Calculations on Nd2AgHg3 in Fmmm, no. 69 with DFT-r2SCAN yield a density ρ of 11.21 g cm⁻³, a decomposition energy (negative if stable) of -6 meV/atom and a total DOS at the Fermi energy of 0.55 per eV per atom.
Calculations on Zn5OS4 in Cmc2_1, no. 36 with DFT-r2SCAN yield a bulk elastic modulus of 85 GPa.